Simulation summary

Formula  Space group  System  Functional  Remark  Static k value  measured
calcia  -  +1.6% uniaxial strain along [110]  r2SCAN+D3(BJ)  -  13.9  unstrained CaO (NaCl type, Fm-3m): static permittivity = 11.8
O₄SbY  P2₁/c  -  DFT-PBEsol  -  21.2  -
Al₃As₂SbSe₃Zn₃  Cm  -  DFT-PBEsol  doubtful  11.6  -
AtH₂LiNa₂  I4/mmm  -  DFT-PBEsol  -  12.8  -
KPo₂Rb₃  P4̄m2  -  DFT-PBEsol  -  6.4  -
AuCsSe₃  C2/c  +3.6% shear strain between [001] and [010]  DFT-PBEsol  doubtful  12.1  -
AlAs₂Ga₄P₃  R3m  -  DFT-r2SCAN  -  11.6  -
O₆PtSSr  P312  -  DFT-PBEsol  -  10.0  -
O₆Sc₂Sr₃  I4/mmm  -  DFT-r2SCAN  -  24.8  -
LuO₈PSbY  I4̄m2  on the lattice of YLuPAsO8  DFT-r2SCAN  -  11.9  -
CdMg₂O₆Zn₃  P3m1  +0.8% biaxial strain in the (10-10) plane  DFT-PBEsol  doubtful  21.0  -
InLi₅O₄  C2/m  -  DFT-PBEsol  -  8.2  -
CdGeRb₂S₄  I4̄  on the lattice of K2CdGeS4  DFT-PBEsol  -  10.1  -
BaBr₄Cl₄Sr₃  I4mm  -  DFT-PBEsol  -  8.3  -
O₈Sc₄Sn  C2/m  -  DFT-PBEsol  -  12.9  -
kesterite Ag₂S₄SiZn  -  -  DFT-r2SCAN  -  8.6  -